Crystal  Space group  Case  Method  Remark  Result
Ag2MgSiSe3S  Cm  selenium vacancy (V(Se)), Wyckoff position 2a at (0.66, 0, 0.25), chemical potentials most favourable to the defect  r²SCAN with HSE06 band edges  -  E_f(q = +2, EF = E_VBM) 1.03 eV; E_f(q = +1, EF = E_VBM) 1.74 eV; E_f(q = 0, EF = E_VBM) 1.93 eV; E_f(q = -1, EF = E_VBM) 3.37 eV; E_f(q = -2, EF = E_VBM) 5.27 eV
La2MgZnTe5  Cmc21  aluminum dopant on a magnesium site (Al(Mg))  r²SCAN+rVV10 with HSE06 band edges  further charges may be stable  transition level ε(+/0) measured from the VBM 1.27 eV; transition level ε(+/0) measured down from the CBM 0.10 eV
MgZrNi2Bi2 (101) surface  I-42d  top layer Ni, then MgBi, from the bulk band edges  DFT (r2SCAN)  -  ionisation energy 3.90 eV
Ba2ZnS3  Pnma  (001) surface, ending in Ba over S, from the bulk band edges  r²SCAN+rVV10  -  conduction band minimum below the vacuum level 1.03 eV
HgCdTe2 (010) surface  Pmn21  top layer CdTe, then CdTe, from the bulk band edges  hybrid DFT (HSE06)  -  ionisation energy 5.53 eV
CdSbP  C2  Sb vacancy, in the growth that favours it most  r²SCAN+rVV10 with HSE06 band edges  -  E_f(q = +1, EF = E_VBM) 0.87 eV; E_f(q = 0, EF = E_VBM) 1.58 eV; E_f(q = -1, EF = E_VBM) 2.45 eV
BaSrCa2Se4 (10-1) surface  P2/m  top layer BaCaSe2, then Se, from the bulk band edges  r²SCAN+rVV10  -  conduction band minimum below the vacuum level 2.20 eV
Mg2SnSe4 (100) surface  Pnma  top layer Mg, then 2 Se, from the bulk band edges  r²SCAN+rVV10  -  ionisation energy 6.75 eV
Ir2Si  Pnma  Ti as a dilute alloying solute  DFT (r2SCAN)  it replaces Si; with a chemical potential of -1.7 eV for the replaced atom  solution energy E_sol (elemental solute reference) -2.41 eV
BaAg2SnSe4  I222  La on Ba's site, in the growth that favours it most  r²SCAN+rVV10 with HSE06 band edges  further charges may be stable  E_f(q = +1, EF = E_VBM) 0.80 eV; E_f(q = -1, EF = E_VBM) 1.97 eV
TiV2C  Cmcm  (001) surface, ending in V over V  DFT (r2SCAN)  -  work function Φ 3.86 eV
aluminum nitride (AlN)  -  nitrogen vacancy (V(N))  PBE0  at or just beyond a band edge in HSE06  transition level ε(2-/3-) measured from the VBM 6.25 eV; transition level ε(2-/3-) measured down from the CBM 0.08 eV